Task: estimate the rev-vdW-DF2//r2SCAN+rVV10 result for the etch step (*O)Si(OH)3 + H2O(g) → *OH + Si(OH)4(g) (H2O breaking the last Si-O back bond; once the site has reacted with 2 H2O) on α-cristobalite SiO2(101) with 4.9 NH2 per nm² (1.63 nm² cell) (remark: r2SCAN+rVV10 missed its lab check on barriers; a lower path may exist; the surface is metastable, as it has a lower form).
Answer: intrinsic activation barrier (referenced to the adsorbed reactants) 1.65 eV, E(TS) − E(separated reactants) 1.00 eV and reverse activation barrier with respect to the adsorbed final state 1.65 eV